Calculated properties

HSE06 ΔSCF on r²SCAN+rVV10 geometries gives a Cl atom (bonded to Ta; Cl-Ta 2.31 Å; one of 4 alike) of intact adsorbed TaCl5 on α-quartz SiO2(0001) with 9.7 geminal silanols per nm² (coverage 0.70 per nm²) (remark: not checked against measurements) a Cl 2p3/2 binding energy shift vs. Ta-bonded Cl in gaseous TaCl5 (Cl–Ta bond length 2.27 Å) of -1.50 eV.